DFT results

Formula  Space group  Functional  Remark  Electron effective mass [electron masses]
Pb4Cd2Se5Te  P-3m1  PBEsol  doubtful: the gap is so narrow that the bands may be inverted  0.14
sodium aluminum sulfide (NaAlS2)  I-4m2  r²SCAN  doubtful  0.29
Sr3S2Se  P-3m1  AM05  -  0.38
vanadium rhodium germanide (VRhGe)  F-43m  PBEsol  -  0.32
strontium lead sulfide (SrPb4S5)  Immm  HSE06  doubtful  0.41
CaBiPO6  P312  r²SCAN  -  0.50
ordered AlP0.6Sb0.4  R3m  r²SCAN  -  0.35
strontium indium phosphide (SrIn2P2)  R-3m  PBEsol  doubtful: the gap is so narrow that the bands may be inverted  0.05